Calculated properties

formula	case	functional	result
second intermediate in the aqueous cleavage of the Si-C bond of SiF3-CH2Si(OH)3 (a cluster model of SiC or SiCO) by F⁻	3 further explicit waters, etchant at 1 mol/L, associative path; at this point: adduct	B3LYP-D4/C-PCM	Si–C distance to the leaving group 1.934 Å; d(Si–O) of the new bond 1.978 Å; bond angle between the newly attached and departing groups 89 °
second transition state in the aqueous oxidation of the Si-C bond of Si(OH)F2-CH3 (a cluster model of a low-k organosilicate) by peracetic acid	3 further explicit waters, etchant at 1 mol/L, multistep oxidation; at this point: C-O forms, Si-C breaks and O-O breaks	B3LYP-D4/C-PCM	Si–C distance to the leaving group 2.015 Å; magnitude of the unstable-mode frequency 597 cm-1
the gas-phase protolysis SiClI2CH3 + HI → SiClI3 + CH4	-	ωB97X-D3(BJ)	d(Si-C) for the reacting bond of reactant 1 1.85 Å; Mayer bond order in reactant 1 of the Si–C bond involved in the reaction 1.19; Hirshfeld atomic charge on silicon in reactant 1 0.27 e; length of the reacting H–I bond in the second reactant 1.61 Å; Mayer bond order of the reacting H-I bond in the second reactant 0.99
reactant complex of the gas-phase protolysis Si(CH3)3(N(CH3)2) + CH3CH2OH → Si(CH3)2(N(CH3)2)(OCH2CH3) + CH4	in the singlet electronic state	ωB97X-D3(BJ)	distance between the Si and C atoms whose bond is broken in the reaction 1.87 Å; Si-C Mayer bond order (bond broken by the reaction) 1.16; distance between the H and O atoms whose bond is broken in the reaction 0.98 Å; H-O Mayer bond order (bond broken by the reaction) 0.95; Si–O distance (bond formed in the reaction) 3.75 Å; Mayer bond order of the Si–O bond formed in the reaction 0.00
the first intermediate in the aqueous cleavage of the Si-C bond of SiF3-CH2Si(OH)3 (a cluster model of SiC or SiCO) by HF2⁻	3 further explicit waters, etchant at 1 mol/L, associative path; at this point: adduct	B3LYP-D4/C-PCM	Si–C distance to the leaving group 1.863 Å
second transition state in the aqueous cleavage of the Si-C bond of SiF3-CH2Cl (a cluster model of a low-k film, as made or after a plasma) by acid hydrolysis with H3O⁺	3 further explicit waters, etchant at 1 mol/L, associative path; at this point: Si-O forms, Si-C breaks and H transfer	B3LYP-D4/C-PCM	Si–C distance to the leaving group 2.122 Å; magnitude of the unstable-mode frequency 1244 cm-1; forming Si–O bond distance 3.093 Å; angle of the bond being formed to the leaving-group bond 56 °
gas-phase protonolysis TS for Si(CH3)2(NH2)2 + NH3 → Si(CH3)(NH2)3 + CH4	on the singlet potential energy surface	ωB97X-D3(BJ)	bond-breaking Si···C distance 2.43 Å; Si-C Mayer bond order (breaking bond) 0.53; bond-breaking H···N distance 1.16 Å; H-N Mayer bond order (breaking bond) 0.58; forming Si–N bond length 1.88 Å; forming-bond Si-N Mayer BO 0.70
first intermediate in the aqueous cleavage of the Si-C bond of SiF3-CH3 (a cluster model of a low-k organosilicate) by water	6 further explicit waters, in pure water, associative path; at this point: adduct	B3LYP-D4/C-PCM	Si–C distance to the leaving group 1.856 Å; d(Si–O) of the new bond 1.737 Å; bond angle between the newly attached and departing groups 121 °
first intermediate in the aqueous cleavage of the Si-C bond of SiF3-C≡CH (a cluster model of a low-k film, as made or after a plasma) by water	3 further explicit waters, in pure water, associative path; at this point: adduct	B3LYP-D4/C-PCM	Si–C distance to the leaving group 1.836 Å; d(Si–O) of the new bond 1.722 Å; bond angle between the newly attached and departing groups 122 °
intermediate of the gas-phase reaction Hf(CH3)2Cp2 + Si(OH)3(Si(OH)3) → Hf(Si(OH)3)(CH3)Cp2 + Si(OH)3(CH3)	singlet, whose only reacting bonds are the old Si-Si and the new Si-C; second reactant: a molecular model of an oxygen vacancy, which is an Si-Si bond; surface modeled: silica	ωB97X-D3(BJ)	Si–C distance (bond formed in the reaction) 1.88 Å; Mayer bond order of the Si–C bond formed in the reaction 1.17
the second transition state in the aqueous cleavage of the Si-C bond of SiF3-C2H5 (a cluster model of a low-k film, as made or after a plasma) by HF	3 further explicit waters, etchant at 1 mol/L, associative path; at this point: Si-O forms, Si-C breaks and 2 H transfers	B3LYP-D4/C-PCM	Si–C distance to the leaving group 2.036 Å; magnitude of the unstable-mode frequency 1147 cm-1; forming Si–O bond distance 2.996 Å; angle of the bond being formed to the leaving-group bond 60 °
intermediate in the aqueous cleavage of the Si-C bond of Si(OSiH3)(OH)2-CH3 (a cluster model of a low-k organosilicate) by HF with H3O⁺	3 further explicit waters, etchant at 1 mol/L, its parts already together, associative path; at this point: adduct	B3LYP-D4/C-PCM	Si–C distance to the leaving group 1.858 Å; d(Si–F) of the new bond 1.707 Å; bond angle between the newly attached and departing groups 97 °